crystal	space group	system	theory	remark	result
B2 TiAu	Pm-3m	at 5 GPa	r2SCAN+rVV10	-	magnetization M 0.56 μB per atom
TiVMo2O6	R3	-1% uniaxial strain along [0001]	DFT (r2SCAN)	doubtful	magnetization M 0.41 μB per atom
Fe2Pt7	P-31m	+0.5% uniaxial strain along [0001]	MS2	-	magnetization M 0.97 μB per atom
rhombohedral CsGd4Rb3S8	R-3m, No. 166	-	hybrid DFT (HSE06)	-	lowest Γ-point phonon frequency excluding acoustic modes (imaginary reported as negative) 56.33 cm-1
monoclinic C7H5P	Pc, No. 7	uniaxially strained by +1% along [010]	DFT (r2SCAN)	doubtful: the cell may not be fully relaxed	directional harmonic mean hole mass ⟨1/m_h*⟩⁻¹ 3.034 m₀
tetragonal Cd4S5Zn	I-4m2, No. 119	-2.4% biaxial strain in (001), no Poisson relaxation	DFT (r2SCAN)	-	average nearest-neighbor distance 2.449 Å; smallest first-neighbour distance of sulfur 2.332 Å; longest S–neighbour distance in the first coordination sphere 2.502 Å
IrN2	Pnnm	-	DFT (r2SCAN)	-	formation energy per atom 0.36 eV/atom
tetragonal Al4NiSi2Y2	I4/mmm, No. 139	-	PBEsol+DMFT	-	largest screened d-shell local moment in the paramagnetic phase 0.000 Bohr magnetons; max. d-shell μ_inst 0.948 Bohr magnetons; QP mass enhancement 1.012